Measurements on Sb (R-3m) find a bulk modulus of 38.3 GPa (298 K). At the BEEF-vdW level, monoclinic Sb (C2/m) shows an incompressibility of 27 GPa.
At the r²SCAN level, monoclinic BiO<sub>2</sub> (C2/c) (-1.5% isotropic strain within the (100) plane) shows an energy relative to the unstrained structure of 4.218 meV/atom and an average in-plane stress (tensile positive) of -2.871 GPa.
According to optPBE-vdW, tetragonal Ir<sub>3</sub>Co<sub>4</sub>Pt (P4mm) has a DOS near E<sub>F</sub> (about ±0.2 eV) of 1.391 states/eV per atom, a spin polarization near E<sub>F</sub> of -15.48 % and a largest single-site spin moment (m<sub>max</sub>) of 1.718 Bohr magnetons.
According to vdW-DF3-opt1, pyrite-type PbO<sub>2</sub> has an isotropic aggregate V<sub>P</sub> of 4.776 km/s, a shear sound speed (polycrystalline) of 2.455 km/s and a Debye temperature from elastic wave velocities of 349.4 K.